Calculated properties

formula  symmetry  case  method  remark  result
Ag2CoNiAl4  P4mm  -  rVV10  -  density of states N(E) averaged over approximately E_F ± 0.2 eV 0.304 states/eV per atom; spin polarisation near the Fermi level 8.81 %; largest single-site spin moment (m_max) 0.557 μ_B
monoclinic V2ZrTiSi4 (vanadium zirconium titanium silicide)  Pm  -  MS2  -  calculated band-gap energy 0.0 eV
In3Al3As4P2  Cm  -  LDA  doubtful: it includes the strain energy of another functional's geometry  E_f -0.4 eV/atom
Zn3SiSe2F6  P-3m1  -  r2SCAN+D3(BJ)  -  calculated band-gap energy 3.3 eV
triclinic PdInF6 (palladium indium fluoride)  P-1  -1.2% strain applied along the [100] axis  r²SCAN  -  cell volume per atom 13 Å3/atom
triclinic CoRh3Bi4P4 (cobalt rhodium bismuth phosphide)  P1  -  MACE-MPA-0 (machine-learned potential)  -  lowest Γ-point phonon frequency excluding acoustic modes (imaginary reported as negative) 53.62 cm-1
UNi2Ge2  I4/mmm  +3% biaxial strain in the (100) plane  HSE06  -  density of states N(E) averaged over approximately E_F ± 0.4 eV 0.443 states/eV per atom; largest single-site spin moment (m_max) 2.078 μ_B
rhombohedral ordered GaTe0.5S0.5  R3m  -1% strain applied along the [1-100] axis  GW (G0W0 from r2SCAN)  -  calculated band-gap energy 1.7 eV
trigonal NaInHfF6 (sodium indium hafnium fluoride)  P312  (10-10) in-plane biaxial strain of +1%  r²SCAN  -  energy relative to the unstrained structure -0.032 meV atom⁻¹; average in-plane stress (tensile positive) 0.247 GPa
orthorhombic ordered MgSb0.5As1.5  Cmc21  at 0.5 GPa  M08-HX  -  calculated direct band gap 3.566 eV
YbYO4  Cm  -  MACE-MPA-0 (machine-learned potential)  -  cell volume per atom 13 Å3/atom
Hf5Al2N3  R-3m  -  PET-MAD-S 1.6 (machine-learned potential)  -  Hill shear modulus 117.8 GPa; Hill-averaged Young's modulus 283.8 GPa; single-crystal elastic constant C11 308.1 GPa; single-crystal elastic constant C12 72.55 GPa; single-crystal elastic constant C13 102.2 GPa; single-crystal elastic constant C33 269.5 GPa